Calculations on the reaction SiH(NMe2)3 → Si(NMe2)3* + H* (SiH(NMe2)3 = tris(dimethylamino)silane) at a full inhibitor layer of butanethiol (bound by BuSH → C4H9S* + ½ H2; 5.7 per nm²) on clean Ru(0001) (1.57 nm² cell) with rev-vdW-DF2//r2SCAN+rVV10 (remark: not checked against measurements; from a constrained structure, not a true saddle; the inhibitors move aside, over an unknown barrier) yield an E_TS relative to the separated reactants of 5.74 eV and a transition-state energy relative to the adsorbed state of 6.20 eV.
With r2SCAN+rVV10, we obtain for the reaction HfCp(OMe)3 → Hf(C5H5)(OMe)2* + OMe* (HfCp(OMe)3 = (cyclopentadienyl)trimethoxohafnium) at a full inhibitor layer of butanethiol (bound by BuSH → C4H9S* + ½ H2; 6.1 per nm²) on bare Cu(111) (1.48 nm² cell) (remark: not checked against measurements; a surface atom is drawn up, over an unknown barrier; from a constrained structure, not a true saddle) an E_TS relative to the separated reactants of 3.71 eV, a transition-state energy relative to the adsorbed state of 4.13 eV and a change in transition-state energy due to the inhibitor (inhibited − uninhibited, most favorable site on each) of 4.46 eV.
Calculations on the reaction [C4H9O3P]H* + MoF6 → [C4H9O3P]MoF5* + HF at a full inhibitor layer of butylphosphonic acid (bound by BuPO3H2 → PC4H10O3* + ½ H2; 5.4 per nm²), less one molecule per cell, on clean W(110) (1.48 nm² cell) with r2SCAN+rVV10 (remark: not checked against measurements; a higher saddle may lie on the way; an unconfirmed saddle; the reference layer relaxed to a lower form) yield an E_TS relative to the separated reactants of -2.98 eV and a transition-state energy relative to the adsorbed state of 0.87 eV.
With optB88-vdW//r2SCAN+rVV10, we obtain for the reaction Ru(tmm)(CO)3 → Ru(tmm)(CO)2* + CO* (Ru(tmm)(CO)3 = tricarbonyl(trimethylenemethane)ruthenium) at a full inhibitor layer of (dimethylamino)dimethyl(octyl)silane (bound by SiMe2(nOct)(NMe2) → SiC12H28N* + ½ H2; 1.1 per nm²) on bare TiN(100) (1.78 nm² cell) (remark: not checked against measurements; from a constrained structure, not a true saddle; other bonds change too; the top may be a constrained point on the way into the layer) an E_TS relative to the separated reactants of 0.33 eV, a transition-state energy relative to the adsorbed state of 1.01 eV and a change in transition-state energy due to the inhibitor (inhibited − uninhibited, most favorable site on each) of 0.90 eV.
With ωB97M-V//r2SCAN+rVV10, we obtain for the reaction [C3H3N2]H* + Hf(NMe2)4 → [C3H3N2]Hf(NMe2)3* + HNMe2 (Hf(NMe2)4 = tetrakis(dimethylamido)hafnium) at a full inhibitor layer of imidazole (bound by imidazole + OH* → C3H3N2* + H2O; 3.3 per nm²) on amorphous HfO2 with 6.7 OH per nm² (1.19 nm² cell) (remark: not checked against measurements; one patch of a glass that a learned potential made) an E_TS relative to the separated reactants of -1.00 eV, an energy of the adsorbed products relative to the separated reactants of -2.09 eV and a ΔE, separated reactants → separated products of -1.29 eV.
With r2SCAN+rVV10, we obtain for the reaction Ru(acac)2(CO)2 → Ru(acac)2(CO)* + CO (Ru(acac)2(CO)2 = bis(acetylacetonato)dicarbonylruthenium) at a full inhibitor layer of acetic acid (bound by AcOH + OH* → C2H3O2* + H2O; 0.7 per nm²) on methylated amorphous SiO2 (a model of SiOCH), with 2.8 Si-CH3 and 1.4 OH per nm² (1.45 nm² cell) (remark: not checked against measurements; one patch of a glass that a learned potential made; the slab may have a lower form) an E_TS relative to the separated reactants of 1.29 eV, a change in transition-state energy due to the inhibitor (inhibited − uninhibited, most favorable site on each) of 0.49 eV, an energy of the adsorbed products relative to the separated reactants of 0.91 eV and a ΔE, separated reactants → separated products of 1.22 eV.
Calculations on the reaction Ru(C5H5)* + H2 → RuH(C5H5)* + H* (with that H on an atom that held the fragment) on amorphous Ta2O5 (4.7 OH/nm²) after O-H* + RuCp2 → O-Ru(C5H5)* + CpH (1.27 nm² cell) with optB88-vdW//r2SCAN+rVV10 (remark: not checked against measurements; one patch of a glass that a learned potential made; the slab has a lower form) yield an E_TS relative to the separated reactants of 0.84 eV and an energy of the adsorbed products relative to the separated reactants of 0.06 eV.
With optB88-vdW//r2SCAN+rVV10, we obtain for the reaction [C6H5N]H* + InCp → [C6H5N]In* + CpH (InCp = (cyclopentadienyl)indium) at a full inhibitor layer of aniline (bound by aniline + OH* → C6H6N* + H2O; 4.5 per nm²), less one molecule per cell, on OH-terminated amorphous Al2O3 (7.2 OH nm⁻²) (1.11 nm² cell) (remark: not checked against measurements; one patch of a glass that a learned potential made; the slab has a lower form) an E_TS relative to the separated reactants of 0.76 eV, a transition-state energy relative to the adsorbed state of 1.31 eV, an energy of the adsorbed products relative to the separated reactants of 0.15 eV and a ΔE, separated reactants → separated products of 0.78 eV.